Calculations on cubic CuNi4GaSe8 (space group No. 216) (under biaxial strain of -1.5% in the (110) plane) with DFT-r2SCAN yield a density of electronic states g(E) within roughly 0.4 eV on either side of the Fermi level of 0.569 states/eV per atom.
Calculations on body-centered cubic Sn with DFT-PBEsol yield a density of electronic states g(E) within roughly 0.4 eV on either side of the Fermi level of 0.571 states/eV per atom.
Calculations on monoclinic WO2 (space group No. 14) with rVV10 yield a density of electronic states g(E) within roughly 0.4 eV on either side of the Fermi level of 0.201 states/eV per atom.
With DFT-PBEsol, we obtain for rhombohedral Cu2Mn3VO8 (space group No. 166) a density of electronic states g(E) within roughly 0.4 eV on either side of the Fermi level of 0.543 states/eV per atom, a spin polarization ratio near the Fermi energy of 1.61 % and a largest local spin magnetic moment μ_spin of 2.519 μ_B.
With DFT (LDA), we obtain for monoclinic Ti3VO8 (space group No. 12) (remark: doubtful) a density of electronic states g(E) within roughly 0.4 eV on either side of the Fermi level of 0.302 states/eV per atom and a spin polarization ratio near the Fermi energy of 70.93 %.
With DFT-PBEsol, we obtain for hexagonal La2Ni8AlGa (space group No. 187) (sheared by +6.75% between the [1-100] and [0001] axes) a density of electronic states g(E) within roughly 0.4 eV on either side of the Fermi level of 0.682 states/eV per atom, an E(ε) − E(0) of 12.87 meV per atom and a shear stress component of 4.184 GPa.
Calculations on orthorhombic Pt3Cu4Al5 (space group No. 35) (in the Co3Cu4Al5 lattice) with DFT-PBE yield a density of electronic states g(E) within roughly 0.4 eV on either side of the Fermi level of 0.330 states/eV per atom.
Calculations on trigonal Cr2WMoN4 (space group No. 156) (under biaxial strain of +0.8% in the (0001) plane) with DFT-PBEsol yield a density of electronic states g(E) within roughly 0.4 eV on either side of the Fermi level of 0.603 states/eV per atom.
Calculations on W2MoReTe8 (space group Pmm2) with DFT (LDA) yield a density of electronic states g(E) within roughly 0.4 eV on either side of the Fermi level of 0.232 states/eV per atom.
Calculations on monoclinic HfZrTi2Ge4Si4 (space group No. 5) (-2.4% [100] uniaxial strain) with DFT-PBE yield a density of electronic states g(E) within roughly 0.4 eV on either side of the Fermi level of 0.324 states/eV per atom.
Calculations on C14 TaCr2 (biaxially strained by +2.4% in the (11-20) plane, cell otherwise fixed) with DFT-PBE yield a density of electronic states g(E) within roughly 0.4 eV on either side of the Fermi level of 1.006 states/eV per atom, an E(ε) − E(0) of 25.29 meV per atom and an average in-plane stress (tensile positive) of 11.70 GPa.
With optB88-vdW, we obtain for AlB2P3 (space group P-3m1) a density of electronic states g(E) within roughly 0.4 eV on either side of the Fermi level of 0.245 states/eV per atom.
Calculations on tetragonal TaNbC2 (space group No. 123) with DFT-PBE yield a density of electronic states g(E) within roughly 0.4 eV on either side of the Fermi level of 0.343 states/eV per atom and a relative energy vs. R-3m ordering of 2.111 meV per atom.
With DFT-PBE, we obtain for monoclinic RuCoIr2Si8 (space group No. 10) (-3% [010] uniaxial strain) a density of electronic states g(E) within roughly 0.4 eV on either side of the Fermi level of 0.422 states/eV per atom, an E(ε) − E(0) of 2.317 meV per atom and a stress along the uniaxial loading direction (positive for tension) of -1.750 GPa.
With DFT-r2SCAN, we obtain for Heusler LiAg2Sn (space group No. 225) (remark: doubtful) a density of electronic states g(E) within roughly 0.4 eV on either side of the Fermi level of 0.228 states/eV per atom.
Calculations on orthorhombic SnSSe (space group No. 44) with DFT-PBE yield a density of electronic states g(E) within roughly 0.4 eV on either side of the Fermi level of 0.392 states/eV per atom.